Simulation summary

| compound | symmetry | system | functional | remark | result |
|---|---|---|---|---|---|
| tetragonal CaY8 | I4/mmm | N_i^0, supercell size: 27 atoms, chemical potential limit: Y-rich | HSE06 | doubtful: it includes the strain energy of another functional's geometry | defect formation energy -3.3 eV |
| tetragonal RuPt2Ni2Al5(110) slab | P4mm | 6.4 Å slab | HSE06 | - | work function 4.9 eV |
| monoclinic BaYLiSe3 | P21/m | - | PBEsol | - | energy of formation -1.8 eV per atom |
| MgSc2Au2 | P4/mbm | - | BLYP | doubtful: it includes the strain energy of another functional's geometry | energy of formation -0.8 eV per atom |
| SrSnGe | P3m1 | Bi substituting for Sn, 1 in 9 | GAM | doubtful | substitution energy 0.3 eV |
| SrSnSeS | Cm | - | PET-OMAD-S (machine-learned potential) | doubtful: the cell and its end members may not have kept one structure | energy of mixing from SrSnS2 and SrSnSe2 in the Cm structure 6.460 meV/atom |
| monoclinic YAgW2O8 | C2/m | Va_O^0 (site 4 of 5), 24-atom simulation cell | r2SCAN | - | mean outward shift of the defect site's first shell of neighbours 0.191 Å; largest shift of a host atom 0.283 Å |
| monoclinic Nb3ReSe8 | Cm | - | rev-vdW-DF2 | - | lattice constant a 12.93 Å; lattice constant b 3.395 Å; lattice constant c 11.76 Å; density 7.139 g/cm³; mean distance to the nearest neighbour 2.567 Å; β of the conventional cell 98.83 ° |
| triclinic Cu3AgZn2Si2S8 | P1 | - | HSE06 | - | volume 19 Å³ per atom |
| Cu5Ge | Cmmm | (100) surface, 3.6 Å film | HSE06 | - | work function 4.3 eV |
| orthorhombic Hf4RhPd(100) slab | Cmmm | 9.2 Å slab | BEEF-vdW | doubtful: it includes the strain energy of another functional's geometry | surface energy 1.9 J/m² |
| monoclinic In3GaSb4Se4Te8 | Pm | - | rev-vdW-DF2 | - | energy of formation -0.2 eV per atom |